Calculated properties

ωB97X-D3(BJ) run on gaseous InH2(NHMe)⁻, doublet, anion of: dihydrido(methylamido)indium finished: In–H interatomic distance (central atom to ligand) = 1.787 Å, indium–nitrogen distance = 2.135 Å, hydrogen–indium–hydrogen angle = 114 deg, smallest H–In–N valence angle = 106 deg, largest hydrogen–indium–nitrogen bond angle = 107 deg
r2SCAN+rVV10 run on bare W(110) slab, reaction Hf(MeCp)2Me(OMe) → C14H19HfO* + H* (by C-H scission; Hf(MeCp)2Me(OMe) = methoxo(methyl)bis(methylcyclopentadienyl)hafnium) at a full inhibitor layer of ethanol (bound by EtOH → C2H5O* + ½ H2; 6.7 per nm²), cell footprint 1.48 nm² (remark: not checked against measurements; an unconfirmed saddle; its electronic state is in doubt; the inhibitors move aside, over an unknown barrier) finished: transition-state level, with the zero of energy at the separated reactants = 2.05 eV, activation energy from the adsorbed state = 2.76 eV, TS energy on the inhibited surface relative to that on the uninhibited surface, each at its best site = 4.99 eV
PBEsol ΔSCF on r2SCAN+rVV10 geometries run on amorphous SiO2 with 4.1 Si-CH3 per nm², Zr atom (in a molecule with no bond to the surface; bonded to 4 N) of intact adsorbed Zr(NEtMe)4, coverage 0.69 per nm² (remark: its lab check passed, but had no case like this; one small patch, and a learned potential made the glass; its calibration, in a metal, may not carry over; less sure for a transition metal in a compound) finished: E_B(Zr 3d5/2) (adsorbate-free surface E_vac = 0, calibrated to one experimental line) = 184.19 eV
DFT-LDA run on an antiparallel bilayer of HfSe2 sliding from AbC AcB to AbC BaC stacking, at -4% biaxial strain, sites lettered from the bottom, anions in capitals (remark: not checked against measurements; rough, as the gap is nearly or fully closed; the LDA lacks long-range dispersion) finished: interlayer adhesion energy = 13.64 meV/Å^2
rev-vdW-DF2 with HSE06 band edges run on B4C [Cm], interstitial Cl, with the pure elements as reservoirs (remark: a lower state may be missing; not checked against measurements) finished: defect formation energy E^f for a mid-gap Fermi level = 6.90 eV, favored charge state for the Fermi level at the gap center = 1 e
LAK ΔSCF on r2SCAN geometries run on a-InGaZnO4 (cooling rate 270 K/ps), In atom (with a share of the trapped electrons; neighbours O at 2.05, 2.13 and 2.18 Å; nearest metal In at 2.80 Å; 4.16 Å from the defect) at an O vacancy holding one H (charge -1; as H on metal; the missing O was bonded to 2 In and 2 Ga; nearest metals Ga at 1.8 Å, Ga at 2.3 Å, In at 2.5 Å, Zn at 3.4 Å and In at 3.5 Å) (remark: not checked against measurements; a learned potential made the glass; the structure isn't a minimum in HSE06; it may ionize in a larger cell; metals trap two of the electrons, and in HSE06 such forms are almost never as stable as charge +1; includes a lasting rearrangement of the glass; without the cell's charged background, about 0.2 eV higher per unit of positive charge) finished: In 3d core-level binding energy shift relative to the In average in the defect-free film = -0.49 eV
DFT (PBEsol) run on Si2W [I4/mmm], W randomly substituted for Si, 5% of Si sites, equivalent to 3.2 per 100 total lattice sites finished: density of states at the Fermi level = 0.23 states/(eV atom)
ωB97M-V//ωB97X-D3(BJ) run on gaseous WCl2, name: tungsten dichloride (remark: a ground state's spin is unsure) finished: W-centred 6s character of the orbital holding the additional electron in the structurally relaxed anion = 58 %, W-centred 5d character of the orbital holding the additional electron in the structurally relaxed anion = 39 %, rms radius of the added electron's orbital at the anion equilibrium geometry = 1.9 Å
r2SCAN-D4//ωB97X-D3(BJ) run on gaseous CoOF⁺, quartet, cation of: fluorooxocobalt (remark: a ground state's spin is unsure) finished: quartet-to-sextet electronic energy change = 0.19 eV
ωB97M-V/SMD//B3LYP-D4 with no outer waters run on aqueous conversion of [TiO(CH4N2O)(OH)2(H2O)2] (distorted octahedral, singlet, ligand bound by 1 carbonyl O) to [TiO(CH4N2O)(OH)2] (tetrahedral, singlet, ligand bound by 1 carbonyl O), balanced by liquid water; ligand, in any protonation state: urea (remark: not checked against measurements) finished: standard Gibbs free energy change at 25 °C = -4.8 kJ/mol
r2SCAN+rVV10 run on a free-standing (100) film of 8 cation layers cut from anatase (I41/amd) TiO2, at -2% biaxial strain, bare (remark: not checked against measurements) finished: E_surf (mean of both faces, relative to the equally strained crystal) = 0.93 J/m2, vacuum-level difference ΔE_vac between the two sides (absolute value) = 0.00 eV
r2SCAN+rVV10 run on Hf0.5Zr0.5O2 (polar orthorhombic Pca2₁) doped with Gd on 18.8% of the cation sublattice and charge-balanced by vacancies on 4.69% of O sites, fully relaxed, single Hf13Zr13Gd6O61 SQS (remark: not checked against measurements; the polar phase is strongly distorted; a more distorted form of the stress-free polar phase is lower) finished: Hill-averaged bulk modulus = 198 GPa, Hill shear modulus, G_H = 81 GPa
DD-r2SCAN run on GaN, gallium vacancy paired with an interstitial hydrogen atom, spin magnetic moments of 1 and 0 μB in charge states -1 and -2, respectively (remark: from an extrapolated curve; such barriers missed their lab check, and real ones can be far lower) finished: classical activation energy for hole capture at charge -2, from the CC diagram = 1.15 eV
binary-encounter-Bethe (BEB) theory on Hartree-Fock orbitals with an ωB97M-V threshold run on gaseous HfCp(OH)3, name: (cyclopentadienyl)trihydroxohafnium (remark: not checked against measurements; Hartree-Fock's electronic state may differ from DFT's) finished: total ionization cross section at an incident electron energy of 10 eV = 0.319 Å², total ionization cross section at an incident electron energy of 12 eV = 1.01 Å², total ionization cross section at an incident electron energy of 15 eV = 2.54 Å², total ionization cross section at an incident electron energy of 20 eV = 6.34 Å², total ionization cross section at an incident electron energy of 30 eV = 12.3 Å², total ionization cross section at an incident electron energy of 50 eV = 17.7 Å²
DD-PBE0 run on substitutional F at the O site in a-InGaZnO with In:Ga:Zn = 5:1:6, O position, pre-defect bond distances (Å): 1.97 (Zn), 2.05 (In), 2.12 (In), 2.33 (Zn) (remark: a learned potential made the glass; not checked against measurements; one site in one model) finished: O vacancy filling energy relative to ½F2 (q = 0 empty, q = +1 filled, E_F at the CBM, negative if exothermic) = -3.85 eV, O vacancy filling energy relative to ½F2 (q = +2 empty, q = +1 filled, E_F at the CBM, negative if exothermic) = -4.26 eV
r2SCAN-D4/SMD//B3LYP-D4 run on aqueous oxidation of the Si-Si bond of Si(OH)-Si under the dimer of a nine-atom cage cut from Si(100) and capped with H (a cluster model of silicon) by H2O2, microsolvated by 3 additional H2O, c(etchant) = 1 mol/L, oxidation in multiple steps (remark: this method missed its lab check; the change with temperature is unreliable) finished: lg(k/s⁻¹) per bond from Eyring theory at 80 °C and c(etchant) = 1 mol/L = 2.2
DFT-LDA run on Al0.67Sc0.33N (wurtzite), B content 8.33% of cation sites, (0001)-oriented film at -3% biaxial strain, single Al28Sc16B4N48 special quasirandom structure (remark: not checked against measurements) finished: static dielectric constant perpendicular to c at fixed strain = 10.86, ε_33^S (static) = 15.04
DD-PBE0 on HSE06 geometries run on beta-N4Si3 [P63/m], substitutional oxygen impurity at the nitrogen site paired with a substitutional phosphorus impurity at the silicon site, charge +1, spin 1/2, on the N site with 3 Si at a mean 1.73 Å, about Cs symmetry, nucleus: P with 3 N at 1.65 to 1.66 Å, part of the defect and with the most spin (remark: this charge is never the stable one; the isotropic part lacks core polarization) finished: ³¹P isotropic hyperfine interaction a_iso = 2041 MHz, axial hyperfine parameter b of phosphorus-31 (with A∥ = a + 2b) = 178 MHz
r2SCAN+rVV10 run on Si(110) with a monolayer of H (one on each outermost Si atom), etch step (*Si)(*SiH)2SiCl + H2O(g) → (*Si)(*SiH)SiCl(OH) + *SiH2 (H2O breaking the Si-Si chain bond), computational cell spanning 1.25 nm² in the surface plane finished: Δμ_⊥ per cell (initial surface → TS, outward positive) = 0.07 e Å, Hirshfeld charge on the reacting O atom at the transition state = -0.21 e, Hirshfeld charge on the reacting H atom at the transition state = 0.01 e, outward dipole moment of the cell with the products adsorbed, relative to the unreacted surface = 0.12 e Å
HSE06 on r2SCAN geometries run on a-InGaO (In:Ga = 1:2), Ga atom (bonded to 4 O; to 5 O without the defect; 2.21 Å from the defect) at an O vacancy holding one H (charge -1; as H on metal; the missing O was bonded to 1 In and 3 Ga; nearest metals In at 2.0 Å, Ga at 2.1 Å, Ga at 2.2 Å, Ga at 2.4 Å and Ga at 3.2 Å) (remark: such values missed their lab check; a learned potential made the glass; metals trap two of the electrons, and in HSE06 such forms are almost never as stable as charge +1) finished: C_Q (e²qQ/h) of ⁷¹Ga = -20.2 MHz
r2SCAN+rVV10 run on AlCl3 adsorbed on bare Ni(111), coverage 1.20 per nm², reacted: split into AlCl2 (on Ni) and Cl (on Ni), 1 Al-Cl bond opened (remark: this method missed its lab check; counts from the monomer, though the vapour can be largely dimers; other products may be lower) finished: reaction energy for chemisorption from the gas, with reaction at the surface (negative = exothermic) = -2.41 eV
r2SCAN ΔSCF on r2SCAN+rVV10 geometries run on O-precovered Ru(0001) (0.25 ML, hcp sites, 2×2), C atom (in C3H9Si; bonded to 3 H and Si; one of 3 alike) of reacted SiMe3Cl (split into C3H9Si (on O) and Cl (on Ru)), areal coverage of 0.99 per square nanometer (remark: not checked against measurements; other products may be lower) finished: C 1s CLS (reference: C bonded to 3 H and Si in gaseous SiMe3Cl, adsorbate-free surface WF added) = -1.11 eV, initial-state part of the C 1s shift (relative to C bonded to 3 H and Si in gaseous SiMe3Cl, after adding the adsorbate-free surface's work function) = 0.43 eV, final-state (screening) part of the C 1s shift (relative to C bonded to 3 H and Si in gaseous SiMe3Cl, after adding the adsorbate-free surface's work function) = -1.54 eV
ωB97X-D3(BJ) run on gaseous GeH2(PH3)⁺, doublet, cation of: dihydrido(phosphine)germanium finished: zero-point energy correction = 1.155 eV, lowest harmonic wavenumber ν̃_min = 128 cm-1, maximum harmonic vibrational wavenumber = 2571 cm-1
ωB97X-D3(BJ) run on gaseous Mo(C2H4)(CO)2⁺, doublet, cation of: dicarbonyl(ethylene)molybdenum (remark: a ground state's spin is unsure) finished: shortest Mo–C bond length (central atom to ligand) = 1.983 Å, longest centre–ligand distance r_max(Mo–C) = 2.184 Å, carbon–molybdenum–carbon angle = 93 deg, C-Mo-C2H4 angle = 94 degrees
DFT (r2SCAN) run on amorphous oxide with a metal composition of In:Ga:Zn = 3:1:1, O atom (neighbours In at 2.01 Å (which has 5 O), In at 2.06 Å (5 O), In at 2.08 Å (6 O); 2.86 Å from the defect) at an O vacancy holding one H (charge +1; as H on metal; the missing O was bonded to 3 In; nearest metals In at 2.0 Å, In at 2.1 Å, In at 2.2 Å, In at 3.2 Å and Ga at 3.6 Å) (remark: such values missed their lab check; a learned potential made the glass) finished: ¹⁷O quadrupole coupling constant (C_Q) = 4.47 MHz, η_Q = 0.70
DLPNO-CCSD(T)/CBS//B3LYP-D4 plus ωB97M-V/SMD solvation run on F⁻ attack on a Si(OH)3-OSiH3 cluster representing SiO2 with Si–O bond rupture in aqueous medium, extra explicit waters: 3, etchant: 1 M, mechanism: associative (remark: this method missed its lab check) finished: relative Gibbs energy of the pre-reactive complex (25 °C, separated reactants as zero) = 14.2 kJ/mol, relative Gibbs energy of TS1 (Si-F formation, 25 °C, separated reactants taken as zero) = 38.5 kJ/mol, free energy of the adduct intermediate relative to the isolated reactants at 25 °C = 25.7 kJ/mol, Gibbs free energy change ΔG on going from the separated reactants to the second TS (Si–O scission) at 25 °C = 59.6 kJ/mol, Gibbs free energy of the product complex relative to the separated reactants at 25 °C = 26.8 kJ/mol
scalar-relativistic Hartree-Fock run on isolated neutral Ga–Rb diatomic system, ΔE = E_pair − ΣE_atom, lowest electronic state identified (remark: not checked against measurements) finished: energy relative to the separated atoms at R = 0.25 Å = 11605.6 eV, energy relative to the separated atoms at R = 0.3 Å = 7490.0 eV, energy relative to the separated atoms at R = 0.35 Å = 5005.4 eV, energy relative to the separated atoms at R = 0.4 Å = 3508.5 eV, energy relative to the separated atoms at R = 0.45 Å = 2505.3 eV, energy relative to the separated atoms at R = 0.5 Å = 1830.3 eV
r2SCAN+rVV10//rev-vdW-DF2 run on MoCl5* dissociation to MoCl4* + Cl* on H/Mo(110) with 10.7 H atoms/nm², 1.12 nm² of surface per periodic cell (remark: the same calculation in rev-vdW-DF2 missed its lab check on clean surfaces' barriers; the layer rearranges into a higher form than its reference, and a lower one may exist; an adsorbed state may be short-lived; it may split as it lands; a ligand has nearly left the adsorbed molecule; the saddle has no imaginary mode on a rigid slab) finished: activation energy from the adsorbed reactant = 0.03 eV
rev-vdW-DF2 run on *CH3CCHCCH2 → *CH3CCHCCH + *H on NiSi2(111) (Si-terminated) finished: length of the breaking C-H bond in the transition state = 1.89 Å, abs(ν_imag) at the TS, rigid slab = 812 cm-1, net charge on the adsorbate at the saddle point (Bader partitioning) = -2.32 e, zero-point energy correction to the forward activation energy = -0.19 eV
DFT (r2SCAN) run on a-GaZnO (Ga:Zn = 1:2), O atom (bonded to 1 Ga and 3 Zn; 3.26 Å from the defect) at an O vacancy holding two H (charge +2; as one H on metal and a hydroxyl; the missing O was bonded to 2 Ga and 1 Zn; nearest metals Ga at 1.8 Å, Ga at 1.9 Å, Zn at 2.3 Å, Zn at 2.7 Å and Zn at 3.6 Å) (remark: such values missed their lab check; a learned potential made the glass) finished: ¹⁷O quadrupole coupling constant (C_Q) = 1.82 MHz, η_Q = 0.84
HISS run on monoclinic HfO2 [P21/c], interstitial tantalum atom, spin magnetic moments of 1 and 0 μB in charge states -2 and -3, respectively (remark: one charge is never the lowest (negative U); the carrier changes its orbital on the way; such barriers missed their lab check, and real ones can be far lower) finished: E_b,n (classical, CC diagram, q = -2 before capture) = 0.16 eV, E_b (Marcus), electron capture, q = -2 = 0.10 eV
rev-vdW-DF2//r2SCAN+rVV10 run on otherwise H-saturated Ge(001)(2×1), reaction SiH3* + H* → SiH2* + H2(g) (elimination from an adsorbed fragment; the group's H leaves with the other site's H) at neighbouring atoms of two dimers in one row (Ge-SiH3 and Ge-H), cell cross-section 2.56 nm² parallel to the surface (remark: not checked against measurements; may be too high, as the path was followed without spin; the path's product lies well above the lowest) finished: activation energy of the reverse reaction starting from the adsorbed products = 0.41 eV